Calculated properties

Sc3BSb (space group Pm-3m, no. 221) was studied in r²SCAN, where its number of electrons in occupied 3d states per Sc atom equals 1.9, its band center ε_3d − E_F of occupied Sc states equals -2.17 eV, its number of electrons in occupied 2p states per B atom equals 2.8, its band center ε_2p − E_F of occupied B states equals -2.00 eV, its number of electrons in occupied 5s states per Sb atom equals 1.6 and its band center ε_5s − E_F of occupied Sb states equals -10.25 eV.